At the r²SCAN level, a (211)-oriented surface of Cd2SnSiP4 (space group I-4, tetragonal) shows a surface energy per unit area of 0.8 J/m².
At the r2SCAN+rVV10 level, the (001) surface of KSiF5 (space group Cm) shows a surface energy per unit area of 0.0 J/m².
According to r2SCAN+rVV10, the (0001) surface of Hf4AlPb2N2 (space group P63/mmc) has a surface energy per unit area of 0.3 J/m².
At the r2SCAN+rVV10 level, a (010)-oriented surface of Mg2SnSiP4 (space group Pc, monoclinic) (remark: perhaps lowered by a distortion) shows a surface energy per unit area of 1.2 J/m².
At the r2SCAN+D4 level, the (0001) surface of SbSeBr (space group P-3m1) shows a surface energy per unit area of 0.1 J/m².
According to r²SCAN, the (210) surface of half-Heusler LuPtSb (space group F-43m) has a surface energy per unit area of 1.4 J/m².
According to r²SCAN, a (100)-oriented surface of La2AlIrO6 (space group P21/c, monoclinic) has a surface energy per unit area of 1.6 J/m².
At the r2SCAN+rVV10 level, a (100)-oriented surface of OsAs4 (space group P21/c, monoclinic) shows a surface energy per unit area of 1.1 J/m².